DFT results

When samarium substituting for barium in beta-barium orthotitanate (reduced coordinates (0.03, -0.0, 0.3), position 4e) is calculated with r2SCAN with HSE06 band edges, the 0–0 transition energy for hole capture starting from charge state 0 is 4.57 eV, the reorganisation energy λ for hole capture by a centre of charge 0 is 1.32 eV, the avg. phonon energy (h⁺ capture at q = 0) is 58 meV, the lower bound on the Huang–Rhys factor S for hole capture in charge state 0 is 22.9, the classical energy barrier for hole capture by multiphonon emission at charge 0 is 2.01 eV and the luminescence band maximum for radiative capture of a hole by the defect with charge 0 is 3.26 eV.